DFT results

[DFT-r2SCAN] cubic La2Sn2O7 (Fd-3m, no. 227): strongest Raman line = 292 cm-1, strongest Raman line percent of area = 49, strongest Raman line efficiency = 180 ×10⁻⁹ per cm per sr, total Raman efficiency = 370 ×10⁻⁹ per cm per sr, mean electronic permittivity = 4.19
[DFT-r2SCAN] normal spinel Mg2SnO4: vibrational free energy (50 K) = 72 meV/atom, vibrational free energy (100 K) = 71 meV/atom, vibrational free energy (200 K) = 65 meV/atom, vibrational free energy (298 K) = 52 meV/atom, vibrational free energy (600 K) = -24 meV/atom, vibrational free energy (1000 K) = -179 meV/atom